crystal	symmetry	system	method	remark	result
amorphous In-Zn mixed oxide with a molar In-to-Zn ratio of 5:1	-	O atom (bonded to 4 In; 3.92 Å from the defect) at an O vacancy holding two H (charge 0; as two H on metals; the missing O was bonded to 3 In; nearest metals In at 1.8 Å, In at 2.3 Å, In at 2.4 Å, In at 3.1 Å and In at 3.3 Å)	LAK on r2SCAN geometries	such values missed their lab check; a learned potential made the glass	C_Q (e²qQ/h) of ¹⁷O 2.77 MHz
a free-standing (001) film of 6 cation layers cut from polar orthorhombic (Pca21) Hf0.5Zr0.5O2	-	polar axis c, Hf and Zr in alternate planes, 1×2 cell, with 2 × (OH⁻ added on the positive face and H⁺ added on the negative face), doped with 1 Ce for Hf per 53 Å² cell, dopants in the outermost cation layer at the polarization's positive face	PBEsol on r2SCAN+rVV10 geometries	the same calculation in r2SCAN+rVV10 missed its lab check	segregation energy of Ce from the film's middle, negative if favorable -0.684 eV per Ce
H2 on Si-terminated Mo3Si(110) with 14.8 preadsorbed Si atoms per nm²	-	1.35 nm² cell	RPBE//rev-vdW-DF2	the same calculation in rev-vdW-DF2 missed its lab check on clean surfaces; the layer has a lower arrangement that the search missed	E_ads (negative if bound) 0.02 eV
amorphous 2:1:3 indium-gallium-zinc oxide	-	Zn atom (neighbours O at 1.93, 2.03, 2.09 and 2.09 Å; H at 1.74 Å; nearest metal Zn at 3.04 Å; 1.74 Å from the defect) at interstitial H (charge -1; as H on metal; nearest metals Zn at 1.7 Å, In at 1.8 Å, Zn at 2.7 Å, Zn at 2.8 Å and Zn at 3.0 Å)	r2SCAN ΔSCF	not checked against measurements; a learned potential made the glass; usually not the lowest form at this charge; includes a lasting rearrangement of the glass; without the cell's charged background, about 0.2 eV higher per unit of positive charge	Zn 2p core-level binding energy shift relative to the Zn average in the defect-free film -0.52 eV
the reaction CH3C(CH3)N* → CH3CCH3* + N* on Al-terminated Ni2Al3(10-11)	-	-	r2SCAN+rVV10//rev-vdW-DF2	the same calculation in rev-vdW-DF2 missed its lab check	activation energy from the adsorbed reactant 0.75 eV
an extra Nb atom in amorphous W64B20N16	-	relaxed from the largest voids, mean over sites	r2SCAN meta-GGA	a learned potential made the glass	net atomic charge of Nb at its resting site from Bader analysis 1.32 e; V_Bader(Nb) at the energy minimum 12.5 Å³; magnetic moment of Nb at its equilibrium site 0 μ_B; minimum interatomic distance to Nb at its resting site 2.12 Å
NW	Pm-3m	bromine hopping between interstitial positions, at rest Br takes a site of N and pushes that atom out	r2SCAN + harmonic transition-state theory	not checked against measurements; the lowest interstitial has a host atom off its site, which may take a high barrier to reach; in the undisturbed crystal it would dissolve less, bind to vacancies much more strongly and perhaps move faster; the small cell strains the interstitial, raising its energy; one saddle of the network is mostly a move of host atoms, with an assumed prefactor; a lower path may have been missed; most of the impurity would be trapped at vacancies, so a measured diffusivity would be lower	base-10 logarithm of the diffusivity D (m²/s) at 100 °C -78.0; base-10 logarithm of the diffusivity D (m²/s) at 400 °C -46.9; base-10 logarithm of the diffusivity D (m²/s) at 800 °C -32.5; diffusion activation energy Q (from the slope of the Arrhenius plot at 400 °C) 5.16 eV; log₁₀ of the diffusivity prefactor in m²/s at 400 °C -8.3
the reaction Rh(cod)Cp(g) + 23/2 O3(g) → Rh(s) + 13 CO2(g) + 17/2 H2O(g)	-	cod: 1,5-cyclooctadiene	ωB97M(2) with measured sublimation enthalpies	the same calculation in ωB97M-V missed its lab check	reaction enthalpy ΔH at T = 298 K -96.15 eV
hexagonal La2O3	-	N_O-Si_La pair, charge 0, at a 4-fold site of O, C1 but nearly Cs symmetry, local vibrational mode: the 3rd highest of 5	HSE06 at r2SCAN's lattice	its lab check passed, but had no case like this	wave number within the harmonic approximation 776 cm⁻¹
amorphous 3:2:1 indium-gallium-zinc oxide	-	O atom (neighbours Ga at 1.85 Å (which has 4 O), Zn at 1.86 Å (4 O), In at 2.06 Å (5 O); 2.32 Å from the defect) at an O vacancy (charge +2; the missing O was bonded to 1 In, 2 Ga and 1 Zn; nearest metals In at 2.3 Å, Zn at 2.4 Å, Ga at 2.6 Å, Ga at 2.7 Å and Ga at 3.1 Å)	r2SCAN with half a core hole	such values missed their lab check; a learned potential made the glass	O K-edge XAS onset shift vs. the same atom in the defect-free structure -0.07 eV; O K-edge XAS spectral centroid relative to that of the same atom in the absence of the defect -0.23 eV
Ag(111) (clean surface)	-	ordered monolayer of the carboxylic acid C7H6O2 (R-COOH → RCOO* + ½ H2, R = phenyl), 4.63 molecules per nm², 2 per cell	BEEF-vdW on rev-vdW-DF2 geometries	not checked against measurements	average reaction energy per adsorbate (uncoated surface and gas as reference, negative = favourable) -0.41 eV; work function of the unfunctionalized surface 4.65 eV
CF3C(O)2CHC(CF3)O* + O* -> CF3C(O)2CC(CF3)O* + OH* on Ir (100)	-	-	rev-vdW-DF2	this method missed its lab check	activation energy Ea (reference: reactants adsorbed separately) 1.07 eV